[hybrid DFT (HSE06)] Ga2S2Te (I41md), Rh substituting for Ga, 1 in 16: substitution energy = 1.8 eV
[hybrid DFT (HSE06)] Sc2CuSi3 (Fmmm), Ti substituting for Sc (next to 2 Cu and 10 Si), 1 in 12 (remark: doubtful: it includes the strain energy of another functional's geometry): substitution energy = 1.1 eV